Simulation summary

Task: estimate the rev-vdW-DF2 result for MAX-phase Mo₂GaC.
Answer: density of states N(E) averaged over approximately EF ± 0.4 eV 0.598 states/eV per atom

Task: estimate the r2SCAN+rVV10 result for ordered BaTa₀.₅Nb₀.₅O₃ (Fm3̄m).
Answer: density of states N(E) averaged over approximately EF ± 0.4 eV 0.263 states/eV per atom